Simulation summary

GeSeTe (P1) by r2SCAN+rVV10 => in-plane electron mass 0.66 m_e, density-of-states mass of conduction electrons 1.6 m_e, effective density of states for electrons at room temperature 5.2e+19 cm^-3, gap to the next-higher conduction band 0.32 eV, valence-band hole effective mass 0.87 m_e, intralayer hole effective mass 0.65 m_e
MoTe2 (Cmce) by r2SCAN+rVV10 => in-plane electron mass 0.67 m_e, density-of-states mass of conduction electrons 2.1 m_e, effective density of states for electrons at room temperature 7.9e+19 cm^-3, gap to the next-higher conduction band 0.00 eV, valence-band hole effective mass 1.5 m_e, intralayer hole effective mass 1.3 m_e